Simulation summary

r2SCAN+rVV10 run on SiO₂(101) (α-cristobalite, 4.9 single silanols/nm²), band of the Si-O stretch of OH bonded to Si and Zn (one mode per cell) at the reacting site after the step Zn-O-H* + Hf(NMe2)4 → Zn-O-Hf(NMe2)3* + HNMe2 (earlier: ZnMe2 binds at O-H and loses Me as CH4, then H2O replaces the grafted group's Me with OH, releasing CH4), 1.6 nm² per periodic cell (remark: the product may have lower forms) finished: mean length of the bonds involved in the stretch = 1.665 Å, bond-parallel Cartesian force constant k∥ between the two bonded atoms = 20.7 eV/Å²
r2SCAN+rVV10 run on Si(110) covered with hydrogen except at the reacting site, band of the Si-H stretch of SiH bonded to two Cl and Ge (one mode per cell) at the reacting site after the step SiHCl3(g) → SiHCl2* + Cl* (at two bonded surface atoms (bare Ge and bare Ge)), 1.3 nm² per periodic cell (remark: the product may have lower forms) finished: mean length of the bonds involved in the stretch = 1.473 Å, bond-parallel Cartesian force constant k∥ between the two bonded atoms = 17.7 eV/Å²